Ge7SSe2Te4 (Cm), neutral Se vacancy (6-fold site), 42-atom cell, from the pure elements; r2SCAN+SOC (remark: doubtful: it includes the strain energy of another functional's geometry); E_f 2.6 eV
SnMnCuSe4 (Imma), Sn_Mn^0, 28-atom cell, μi = μi(pure element); MACE-MPA-0 (machine-learned potential); E_f 0.5 eV
La2Ni4GeP3 (P4mm), neutral P-on-Ni antisite (next to 2 Ge and 2 P), 30-atom cell, from the pure elements; PBEsol; E_f 1.8 eV
SrPd2Zn (C2/m), neutral Zn interstitial, 36-atom cell, from the pure elements; HSE06 (remark: doubtful: it includes the strain energy of another functional's geometry); E_f 2.4 eV
AlZn2Cu (I4/mmm), V_Cu^0, 36-atom cell, μi = μi(pure element); HSE06 (remark: doubtful: it includes the strain energy of another functional's geometry); E_f 0.4 eV
GaNiRuMg (F-43m), V_Ni^0, 32-atom cell, μi = μi(pure element); MACE-MPA-0 (machine-learned potential); E_f 1.1 eV
CdHg6Te7 (Cm), neutral Hg vacancy (site 6 of 6), 42-atom cell, from the pure elements; PBEsol; E_f 1.5 eV
Zn2CdMgO4 (P-42m), Cd_Zn^0, 32-atom cell, μi = μi(pure element); PET-OMat-S (machine-learned potential); E_f 0.9 eV
Cu3Au-type Pt3Mg, Pt_Mg^0, Pt-rich limit, 32-atom supercell; r2SCAN+SOC (remark: doubtful); E_f -0.1 eV
GaRh3La2Si4 (P-4m2), Si_i^0, 30-atom cell, μi = μi(pure element); r2SCAN; E_f 1.5 eV
InLa5Te4 (I4/m), V_La^0 (next to 1 In and 5 Te), 30-atom cell, μi = μi(pure element); PBEsol; E_f 2.6 eV
Nb4Ta2C3N3 (P-3m1), C_i^0, 48-atom cell, μi = μi(pure element); optB88-vdW (remark: doubtful: it includes the strain energy of another functional's geometry); E_f 4.5 eV